| compound | symmetry | system | theory | result |
|---|---|---|---|---|
| MoSi2-type Hf2Cu | No. 139 | (001) surface plane, 5.5 Å thick | DFT (PBEsol) | mean nearest-neighbour distance 2.712 Å; slab thickness between the outermost nuclei 3.122 Å; minimum nearest-neighbour distance 2.712 Å |
| Cd2SSe | Pmn21 | (100) surface, 4.2 Å film | r2SCAN meta-GGA | mean nearest-neighbour distance 2.500 Å; slab thickness between the outermost nuclei 2.722 Å; minimum nearest-neighbour distance 2.465 Å |
| Mo2ReS6 | No. 8 | 2D sheet, 2 monolayers | PBE+D3(BJ) | mean nearest-neighbour distance 2.386 Å; geometric thickness (center to center of the outermost atoms) 9.171 Å; average interlayer spacing 5.988 Å |
| IrCuAl4 | No. 97 | (100) surface plane, 12.2 Å thick | DFT (PBE) | mean nearest-neighbour distance 2.512 Å; slab thickness between the outermost nuclei 10.90 Å; minimum nearest-neighbour distance 2.452 Å |
| Ga3AlAs2Bi2 | Cm | (010) surface, 6.5 Å film | DFT (PBE) | mean nearest-neighbour distance 2.564 Å; slab thickness between the outermost nuclei 5.047 Å; minimum nearest-neighbour distance 2.466 Å |
| InGaP2 | No. 31 | (100) surface plane, 4.0 Å thick | DFT (PBE) | mean nearest-neighbour distance 2.364 Å; slab thickness between the outermost nuclei 2.589 Å; minimum nearest-neighbour distance 2.312 Å |
| Cd2ZnSe3 | No. 119 | (100) surface plane, 6.4 Å thick | DFT (PBE) | mean nearest-neighbour distance 2.547 Å; slab thickness between the outermost nuclei 4.680 Å; minimum nearest-neighbour distance 2.446 Å |
| Cs2MoTlF6 | No. 225 | (110) surface plane, 13.5 Å thick | r2SCAN meta-GGA | mean nearest-neighbour distance 2.288 Å; slab thickness between the outermost nuclei 12.06 Å; minimum nearest-neighbour distance 2.018 Å |